Calculated properties

At the r2SCAN+U level, monoclinic TiO shows a shear modulus μ of 110 GPa and a Young's modulus E of 275 GPa. According to HSE, the rubidium palladium telluride Rb2PdTe in Cmcm has a theoretical bandgap energy of 1.69 eV. At the r²SCAN level, Ca2YCu2Si2S in P63/mmc shows a volume of 20.4 Å^3/atom. At the r2SCAN+rVV10 level, rock-salt MgS in Fm-3m (temperature: 300) shows a κph ∥ c (300 K, BTE, r2SCAN) of 19.05 W/m·K.